cubic Y2O3 [Ia-3], Al–N defect pair (Al_{Y}–N_{O}), charge 0, spin 1/2, on the Y site with 6 O at a mean 2.28 Å, about C1 symmetry, nucleus: O with 1 Al at 1.85 Å and 3 Y at 2.33 to 2.41 Å, 2.9 Å from the atom with the most spin | r²SCAN on HSE06 geometries (remark: in a test radical the isotropic part was over 25% off the all-electron value) | ¹⁷O isotropic hyperfine coupling constant: -6.61 MHz | anisotropic ¹⁷O hyperfine coupling constant b (A∥ = a + 2b): -3.89 MHz
HfZrO4 [Pc], Mg–Ta defect pair (Mg_{Hf}–Ta_{Hf}), polar orthorhombic phase, Hf and Zr in alternate (001) planes, charge 0, spin 1/2, about C1 symmetry, nucleus: O with 1 Mg at 2.10 Å, 1 Hf at 2.27 Å and 1 Zr at 2.28 Å, with the most spin | PBEsol on HSE06 geometries | ¹⁷O isotropic hyperfine coupling constant: -26.7 MHz | anisotropic ¹⁷O hyperfine coupling constant b (A∥ = a + 2b): -94.8 MHz | e²qQ/h for ¹⁷O: -10.2 MHz | spin density integrated over the atom's Voronoi cell: 0.648 electrons
baddeleyite-type HfO2, Hf-site Tc, charge +1, spin 1, about C1 symmetry, nucleus: O with 1 Tc at 2.08 Å and 3 Hf at 2.19 to 2.29 Å, 2.08 Å from the atom with the most spin | PBEsol on HSE06 geometries | ¹⁷O isotropic hyperfine coupling constant: -1.35 MHz | anisotropic ¹⁷O hyperfine coupling constant b (A∥ = a + 2b): 3.08 MHz | e²qQ/h for ¹⁷O: -3.52 MHz | spin density integrated over the atom's Voronoi cell: 0.065 electrons
monoclinic ZrO2, F–Ti defect pair (F_{O}–Ti_{Zr}), charge 0, spin 1/2, on the O site with 3 Zr at a mean 2.09 Å, about C1 symmetry, nucleus: O with 1 Ti at 2.08 Å and 3 Zr at 2.14 to 2.24 Å, 2.08 Å from the atom with the most spin | HSE06 | ¹⁷O isotropic hyperfine coupling constant: 1.85 MHz | anisotropic ¹⁷O hyperfine coupling constant b (A∥ = a + 2b): -3.15 MHz | spin density integrated over the atom's Voronoi cell: 0.019 electrons | spin-up minus spin-down p occupation in the atom's PAW sphere: 0.004 electrons
tetragonal SrTiO3, Ti-site Tc, charge -1, spin 1, about C2h symmetry, nucleus: O with 2 Ti at 1.92 to 1.98 Å and 3 Sr at 2.74 to 2.78 Å, 4.39 Å from the atom with the most spin, mean of 4 alike | HSE06 (remark: some of the distortion may be the host's own) | ¹⁷O isotropic hyperfine coupling constant: -0.67 MHz | anisotropic ¹⁷O hyperfine coupling constant b (A∥ = a + 2b): -0.36 MHz | e²qQ/h for ¹⁷O: -1.10 MHz | η_EFG: 0.10 | spin density integrated over the atom's Voronoi cell: 0.001 electrons | spin-up minus spin-down p occupation in the atom's PAW sphere: 0.004 electrons
hexagonal La2O3, La-site Sc, charge +1, spin 1/2, about Cs symmetry, nucleus: O with 4 La at 2.38 to 2.46 Å, 3.0 Å from the atom with the most spin, mean of 2 alike | DD-PBE0 on HSE06 geometries | ¹⁷O isotropic hyperfine coupling constant: -2.23 MHz | anisotropic ¹⁷O hyperfine coupling constant b (A∥ = a + 2b): -3.92 MHz | e²qQ/h for ¹⁷O: -0.72 MHz | spin density integrated over the atom's Voronoi cell: 0.021 electrons
periclase (MgO), Sc–vacancy defect pair (Sc_{Mg}–V_{Mg}), charge +1, spin 1, about C2v symmetry, nucleus: O with 6 Mg at 2.07 to 2.13 Å, 2.95 Å from the atom with the most spin, mean of 2 alike | r²SCAN on HSE06 geometries (remark: HSE06, which gave the structure, may spread the hole too far; in a test radical the isotropic part was over 25% off the all-electron value) | ¹⁷O isotropic hyperfine coupling constant: -2.04 MHz | anisotropic ¹⁷O hyperfine coupling constant b (A∥ = a + 2b): -3.16 MHz
theta-Al2O3 [C2/m], F on O's site next to Mg on Al's site, charge -1, spin 1/2, on the O site with 3 Al at a mean 1.83 Å and the Al site with 6 O at a mean 1.93 Å, about C1 symmetry, nucleus: O with 3 Al at 1.77 to 1.80 Å, 1.77 Å from the atom with the most spin | DD-PBE0 on HSE06 geometries (remark: this charge is never the stable one) | ¹⁷O isotropic hyperfine coupling constant: -164 MHz | anisotropic ¹⁷O hyperfine coupling constant b (A∥ = a + 2b): -12.3 MHz | e²qQ/h for ¹⁷O: 2.90 MHz | spin density integrated over the atom's Voronoi cell: 0.092 electrons
anatase TiO2 [I41/amd], Co on Ti's site, charge -1, spin 2, about Cs symmetry, nucleus: O with 2 Ti at 1.87 to 1.88 Å and 1 Co at 2.09 Å, 2.09 Å from the atom with the most spin | PBEsol on HSE06 geometries | ¹⁷O isotropic hyperfine coupling constant: -11.1 MHz | anisotropic ¹⁷O hyperfine coupling constant b (A∥ = a + 2b): -3.73 MHz | e²qQ/h for ¹⁷O: 1.34 MHz | spin density integrated over the atom's Voronoi cell: 0.106 electrons
4H-SiC, Ga–O defect pair (Ga_{Si}–O_{C}), 4H polytype, charge 0, spin 1/2, on the hexagonal site of Si and the quasi-cubic site of C, about C1 symmetry, nucleus: O with 2 Si at 1.76 Å and 1 Ga at 2.15 Å, part of the defect, 2.45 Å from the atom with the most spin | r²SCAN on HSE06 geometries (remark: in a test radical the isotropic part was over 25% off the all-electron value) | ¹⁷O isotropic hyperfine coupling constant: -241 MHz | anisotropic ¹⁷O hyperfine coupling constant b (A∥ = a + 2b): -7.53 MHz
bixbyite In2O3, In-site vanadium, charge 0, spin 1, on the In site with 6 O at a mean 2.19 Å, about C2 symmetry, nucleus: O with 1 V at 2.07 Å and 3 In at 2.17 to 2.25 Å, 2.07 Å from the atom with the most spin, mean of 2 alike | r²SCAN on HSE06 geometries (remark: in a test radical the isotropic part was over 25% off the all-electron value) | ¹⁷O isotropic hyperfine coupling constant: 0.36 MHz | anisotropic ¹⁷O hyperfine coupling constant b (A∥ = a + 2b): 1.16 MHz
β-Ga2O3 [C2/m], Ca on Ga's site next to a vacancy of O, charge +2, spin 1/2, on the Ga site with 4 O at a mean 1.84 Å and the O site with 3 Ga at a mean 1.91 Å, about C1 symmetry, nucleus: O with 2 Ga at 1.90 to 2.06 Å and 1 Ca at 2.34 Å, with the most spin | PBEsol on HSE06 geometries | ¹⁷O isotropic hyperfine coupling constant: -28.2 MHz | anisotropic ¹⁷O hyperfine coupling constant b (A∥ = a + 2b): -88.5 MHz | e²qQ/h for ¹⁷O: -7.07 MHz | spin density integrated over the atom's Voronoi cell: 0.590 electrons